We ran r2SCAN on Y4GeO8 in #12 and found that its calculated lowest direct bandgap is 3.657 eV.